First-principles data

With HSE06 hybrid DFT, we obtain for Rb₂Ag₄S₃ (No. 12) a calculated band gap of 0.94 eV.
With r2SCAN+rVV10, we obtain for Tl₂Ag₂PuTe₄ (No. 12) an electron mass (at 8° from a) of 1.4 m_e, an electron mass (along b) of 2.7 m_e and an electron mass (at 8° from the normal to the ab plane) of 10 m_e.
With r2SCAN meta-GGA, we obtain for Ca₃Ag₂Zn₉ (No. 71) a mean Bader basin volume (Ca) of 14.0 Å³, a mean Bader basin volume (Ag) of 22.2 Å³ and a mean Bader basin volume (Zn) of 19.2 Å³.
With HSE06 hybrid DFT, we obtain for HgFeBrF₄ (No. 12) a sizes of the largest moments within atomic spheres (Fe) of 3.93 μB and a sizes of the largest moments within atomic spheres (F) of 0.16 μB.
With r2SCAN meta-GGA, we obtain for NdMnGeH (No. 129) an elastic constant (C11) of 177 GPa, an elastic constant (C12) of 31.7 GPa, an elastic constant (C13) of 52.3 GPa, an elastic constant (C33) of 98.9 GPa, an elastic constant (C44) of 71.7 GPa and an elastic constant (C66) of 55.7 GPa.
Calculations on ZrIr₂Pt (No. 123) with r2SCAN meta-GGA yield a shear modulus of 164 GPa, a Young's modulus of 411 GPa, a Poisson ratio of 0.25, a density of 17.8 g/cm³, a hydrostatic bulk modulus of 276 GPa and a universal anisotropy index of 0.26.
With HSE06 hybrid DFT, we obtain for MgZnSeS (No. 156) a calculated band gap of 2.86 eV.
With r2SCAN shifted to the HSE06 gap, we obtain for Gd5O4(SeO3)2Cl3 (C2/m) a refractive index at 589 nm (at 26° from c) of 1.88, a refractive index at 589 nm (along b) of 1.94 and a refractive index at 589 nm (at 27° from a) of 1.98.
Calculations on Tl₂AtBr (No. 166) with r2SCAN+rVV10 yield a distance to the next valence band of 0.90 eV.
With r2SCAN+rVV10, we obtain for C₁₂H₁₄O₄Zn (No. 9) a hole mass (at 7° from [101]) of 1.9 m_e and a hole mass (along b) of 5.0 m_e.
With r2SCAN+rVV10, we obtain for YAuBi₂ (No. 139) a width of hyperbolic range of 0.00 eV and a mean interband ε2 from 800 to 2500 nm of 39.
With r2SCAN+rVV10 shifted to the HSE06 gap, we obtain for Ba₃P₂ (No. 122) a calculated onset above band gap of 0.22 eV, an onset of direct absorption at 10 per μm of 2.13 eV, a direct absorption at 589 nm of 9.0 per μm and an efficiency of an ideal solar cell 0.5 μm thick by direct absorption of 19.8 %.
Calculations on Cs₂NaAmCl₆ (No. 225) with r2SCAN+rVV10 yield an effective density of valence states at 300 K of 1.1e+21 per cm³, a distance to the next valence band of its spin of 0.00 eV and a distance to the valence top of the other spin of 1.65 eV.
With r2SCAN+rVV10, we obtain for Ag₂MgGeSe₄ (No. 82) an electron mass (in the ab plane) of 0.15 m_e and an electron mass (along c) of 0.14 m_e.
With r2SCAN+U+rVV10, we obtain for HgFe₂Br₆Cl₂ (No. 147) a formation energy of -0.64 eV per atom.
Calculations on Rb₂SnW₃O₁₂ (No. 5) with HSE06 hybrid DFT yield a calculated band gap of 4.43 eV.
With r2SCAN+rVV10, we obtain for AgRh₂F₁₂ (No. 2) a field gradient Vzz (Ag) of -11.9 ×10²¹ V/m², a field gradient's asymmetry (Ag) of 0.24, a field gradient Vzz (Rh) of 15.6 ×10²¹ V/m² and a field gradient's asymmetry (Rh) of 0.13.
With r2SCAN meta-GGA, we obtain for LaCu4Sb3 (P4/mmm) a states at the Fermi level per eV per atom of its element (La 5d) of 0.23, a states at the Fermi level per eV per atom of its element (La 4f) of 0.12, a states at the Fermi level per eV per atom of its element (Cu 3d) of 0.058, a states at the Fermi level per eV per atom of its element (Sb 5s) of 0.016 and a states at the Fermi level per eV per atom of its element (Sb 5p) of 0.19.
Calculations on KTlTaBr₆ (No. 163) with r2SCAN+rVV10 yield a nearest neighbours (Ta–Br) of 2.57 Å, a nearest neighbours (K–Br) of 3.25 Å and a nearest neighbours (Tl–Br) of 3.26 Å.
With r2SCAN+rVV10, we obtain for Ac₂ONI (No. 119) a hole mass (in the ab plane) of 1.1 m_e.
With r2SCAN meta-GGA, we obtain for LiSr2Pt4Si3 (P-4m2) a field gradient Vzz (Li) of 0.11 ×10²¹ V/m², a field gradient's asymmetry (Li) of 0.00, a quadrupole coupling size (Li) of 0.104 MHz, a highest NQR line (Li) of 0.052 MHz, a field gradient Vzz (Sr) of -2.98 ×10²¹ V/m² and a field gradient's asymmetry (Sr) of 0.19.
Calculations on Fe₂Rh₃Cu (No. 164) with r2SCAN meta-GGA yield an electrons per atom (filled shells, Fe 3d) of 6.4, a band centre from the Fermi level (filled shells, Fe 3d) of -3.54 eV, an electrons per atom (filled shells, Rh 4d) of 8.4, a band centre from the Fermi level (filled shells, Rh 4d) of -2.58 eV, an electrons per atom (filled shells, Cu 3d) of 9.7 and a band centre from the Fermi level (filled shells, Cu 3d) of -2.37 eV.
Calculations on Y2CoRu3 (R-3m) with r2SCAN meta-GGA yield a magnetisation of 0.093 T and a spin polarisation at Fermi level of -29 %.
With r2SCAN+U, we obtain for FeTiWO₆ (No. 102) a net magnetic moment of 0.00 μB per atom.